hybrid DFT (HSE06) run on ordered ZnSe0.4Te0.6 (space group No. 160) finished: calculated min. direct gap = 1.431 eV